compound & space group & case & functional & remark & result \\
\hline
h-BN & P6_3/mmc, #194 & +2.4% shear strain between [11-20] and [0001] & DFT-LDA & - & energy relative to the unstrained cell 0.099 meV/atom; shear stress 0.145 GPa \\
ZrNbCN & P4/mmm, #123 & - & GGA-PBEsol & - & density of states within about 0.2 eV of the Fermi level 0.358 states/eV per atom; mean Fermi velocity 7.875 10⁵ m/s; Drude plasma energy (mean over directions) 7.308 eV; Drude plasma energy (in the basal plane) 7.275 eV; Drude plasma energy (along c) 7.373 eV; resistivity times mean free path, ρλ (mean over directions) 7.521 10⁻¹⁶ Ω m² \\
Ga3Al2BAs6 & P3m1, #156 & +0.8% biaxial strain in the (0001) plane & r²SCAN & - & computed band gap 0.29 eV \\
LiScSe2 & R-3m, #166 & - & HSE & - & computed smallest direct gap 3.023 eV \\
CsRbAuBi & Ama2, #40 & - & GGA-PBEsol & - & formation energy -0.40 eV/atom \\
WCu2Ni & Pmmm, #47 & - & HSEsol+SOC & - & computed band gap 0.00 eV \\
AgSn & I4_1/amd, #141 & - & DFT-LDA & - & density of states within about 0.2 eV of the Fermi level 0.363 states/eV per atom; mean Fermi velocity 10.24 10⁵ m/s \\
TiAgAl & Immm & - & r²SCAN & - & electron-phonon coupling constant λ 0.580; electrons' mean free path at 300 K 2.631 nm \\
SnGeBi2S5 & R3m, #160 & - & r2SCAN+rVV10 & - & density 5.625 g/cm³; mean distance to the nearest neighbour 2.681 Å; lattice constant a 3.926 Å; lattice constant c 51.05 Å; mean distance from the S site to its first shell of neighbours 2.895 Å \\
NaGaO2 & R-3m, #166 & +3% biaxial strain in the (0001) plane & GGA-PBEsol & - & lowest optical phonon at the zone centre (negative if imaginary) 160.2 cm⁻¹; mean electronic relative permittivity 3.709; long-wavelength refractive index (mean over directions) 1.926; birefringence (extraordinary less ordinary index) -0.231 \\
Mg2LaYPd2Si4 & C222, #21 & - & HSE & - & bulk modulus 102 GPa \\
PbZnSSe & P6_3mc, #186 & - & r2SCAN+rVV10 & - & hole mass (harmonic mean over directions) 0.497 m_e \\
Sr3InO & Pm-3m, #221 & - & BEEF-vdW & - & formation energy -1.33 eV/atom \\
Ti2TaC3 & P-3m1, #164 & - & MS0 & - & formation energy -0.81 eV/atom \\
TiNbAl6 & Cmmm, #65 & - & MACE-MPA-0 (machine-learned potential) & without LO-TO splitting & highest zone-center phonon 367 cm-1 \\
SrIrFeB2 & I-4m2, #119 & - & HSE & doubtful & formation energy -0.24 eV/atom \\